DFT results

Crystal, Symmetry, Method, Remark, Result
Ca2AuAs, Amm2, r²SCAN+rVV10, -, elastic constant (C44) 12.4 GPa; elastic constant (C55) 37.7 GPa; elastic constant (C66) 40.7 GPa
C18H14F4N2O2, P-1, r²SCAN+rVV10, -, elastic constant (C24) -20.3 GPa; elastic constant (C25) -14.7 GPa; elastic constant (C26) 20.6 GPa; elastic constant (C34) -7.1 GPa; elastic constant (C35) -1.3 GPa; elastic constant (C36) 3.6 GPa
Ti6TaRu5, Immm, r2SCAN, -, elastic constant (C44) 76.6 GPa; elastic constant (C55) 115 GPa; elastic constant (C66) 75.6 GPa
Ba3Nb16O23, Cmmm, r2SCAN, -, elastic constant (C11) 329 GPa; elastic constant (C12) 123 GPa; elastic constant (C13) 93.5 GPa; elastic constant (C22) 336 GPa; elastic constant (C23) 90.2 GPa; elastic constant (C33) 490 GPa
Hf5Ru4Zn, P4/mmm, r2SCAN, -, elastic constant (C11) 363 GPa; elastic constant (C12) 103 GPa; elastic constant (C13) 114 GPa; elastic constant (C33) 296 GPa; elastic constant (C44) 89.9 GPa; elastic constant (C66) 89.8 GPa
Au2Ga, P21/m, r2SCAN, -, elastic constant (C46) 1.8 GPa
Mg2TiRh2, Cmmm, r2SCAN, elastically unstable, elastic constant (C11) 214 GPa; elastic constant (C12) 48.2 GPa; elastic constant (C13) 25.2 GPa; elastic constant (C22) 97.5 GPa; elastic constant (C23) 39.6 GPa; elastic constant (C33) 212 GPa
Ti3NiPd3As4, Pm, r2SCAN, -, elastic constant (C46) 0.6 GPa
Ba2Pt4ZnGa3, P-4m2, r2SCAN, -, elastic constant (C11) 135 GPa; elastic constant (C12) 55.6 GPa; elastic constant (C13) 83.4 GPa; elastic constant (C33) 121 GPa; elastic constant (C44) 32.9 GPa; elastic constant (C66) 3.4 GPa
SrAg2GeO4, I222, r2SCAN, elastically unstable, elastic constant (C44) 14.1 GPa; elastic constant (C55) 19.4 GPa; elastic constant (C66) -4.8 GPa
orthorhombic BeSiN2, Pna21, r2SCAN, -, elastic constant (C11) 527 GPa; elastic constant (C12) 125 GPa; elastic constant (C13) 79.2 GPa; elastic constant (C22) 490 GPa; elastic constant (C23) 78.3 GPa; elastic constant (C33) 542 GPa
La4SiSeS2, P2/m, r²SCAN+rVV10, -, elastic constant (C44) 61.3 GPa; elastic constant (C55) 61.1 GPa; elastic constant (C66) 44.7 GPa; elastic constant (C15) -25.4 GPa; elastic constant (C25) 23.6 GPa; elastic constant (C35) 0.2 GPa
MoNiRh2, Pmmn, r2SCAN, -, elastic constant (C44) 96.3 GPa; elastic constant (C55) 96.2 GPa; elastic constant (C66) 91.6 GPa
C14H10ClN3S, P-1, r²SCAN+rVV10, -, elastic constant (C11) 12.2 GPa; elastic constant (C12) 9.0 GPa; elastic constant (C13) 6.5 GPa; elastic constant (C22) 21.7 GPa; elastic constant (C23) 4.9 GPa; elastic constant (C33) 12.3 GPa
ordered Mg0.25Zn0.75WO4, P2, r2SCAN, -, elastic constant (C46) -20.3 GPa
CdAl4Sb4S, R3m, r²SCAN+rVV10, -, elastic constant (C11) 102 GPa; elastic constant (C12) 36.8 GPa; elastic constant (C13) 31.9 GPa; elastic constant (C33) 109 GPa; elastic constant (C44) 24.6 GPa; elastic constant (C14) -8.7 GPa
Tb3WB7, Cmcm, r2SCAN, -, elastic constant (C11) 343 GPa; elastic constant (C12) 94.0 GPa; elastic constant (C13) 85.2 GPa; elastic constant (C22) 325 GPa; elastic constant (C23) 92.9 GPa; elastic constant (C33) 387 GPa
Mg2CrWO6, P21/c, r²SCAN+U, -, elastic constant (C11) 308 GPa; elastic constant (C12) 151 GPa; elastic constant (C13) 111 GPa; elastic constant (C22) 385 GPa; elastic constant (C23) 118 GPa; elastic constant (C33) 336 GPa
Fe2CoNi8, C2/m, r2SCAN, -, elastic constant (C44) 146 GPa; elastic constant (C55) 72.9 GPa; elastic constant (C66) 151 GPa; elastic constant (C15) -29.3 GPa; elastic constant (C25) 8.7 GPa; elastic constant (C35) 21.9 GPa
ZnAl2S4, I-4, r2SCAN, -, elastic constant (C11) 74.8 GPa; elastic constant (C12) 36.0 GPa; elastic constant (C13) 41.1 GPa; elastic constant (C33) 81.2 GPa; elastic constant (C44) 45.2 GPa; elastic constant (C66) 43.9 GPa
Ba2Cu2HfSe5, C2/m, r²SCAN+rVV10, -, elastic constant (C46) 5.1 GPa
ScNbAs2, R3m, r2SCAN, -, elastic constant (C11) 200 GPa; elastic constant (C12) 68.0 GPa; elastic constant (C13) 89.3 GPa; elastic constant (C33) 220 GPa; elastic constant (C44) 103 GPa; elastic constant (C14) -19.2 GPa
SrBi2, P21/m, r²SCAN+rVV10, -, elastic constant (C11) 58.7 GPa; elastic constant (C12) 28.9 GPa; elastic constant (C13) 14.3 GPa; elastic constant (C22) 60.2 GPa; elastic constant (C23) 22.3 GPa; elastic constant (C33) 49.2 GPa
HfRu2Zn, P4/mmm, r2SCAN, -, elastic constant (C11) 319 GPa; elastic constant (C12) 146 GPa; elastic constant (C13) 142 GPa; elastic constant (C33) 346 GPa; elastic constant (C44) 87.0 GPa; elastic constant (C66) 110 GPa